Calculated properties

PBEsol on HSE06 geometries gives substitutional cobalt on the aluminum site in sapphire (alumina) (spin-1 center in the -2 charge state, symmetry close to C3) a total spin population on the Al atoms of 0.00 electrons, a total spin population on the Co atoms of 1.83 electrons and a total spin population on the O atoms of 0.18 electrons.
PBEsol on HSE06 geometries predicts that Si on Al's site next to Zn on Al's site in wurtzite AlN (space group P63mc) (charge +1, spin 1/2, about C1 symmetry) has a total spin population on the Al atoms of 0.02 electrons, a total spin population on the N atoms of 0.92 electrons, a total spin population on the Si atoms of 0.00 electrons and a total spin population on the Zn atoms of 0.06 electrons.
r2SCAN on HSE06 geometries gives a pair made of substitutional aluminum on the zirconium site and the oxygen vacancy in monoclinic zirconia (space group P21/c, #14) (q = 0, S = 1/2, 3-fold coordinated O site with a mean Zr–O distance of 2.09 Å, approximate C1 symmetry) a total spin population on the Al atoms of 0.04 electrons, a total spin population on the O atoms of 0.31 electrons and a total spin population on the Zr atoms of 0.64 electrons.
HSE06 gives Al on Ge's site next to a vacancy of O in alpha-quartz GeO2 (space group P3121) (charge 0, spin 1/2, about C1 symmetry) a total spin population on the Al atoms of 0.00 electrons, a total spin population on the Ge atoms of 0.64 electrons and a total spin population on the O atoms of 0.36 electrons.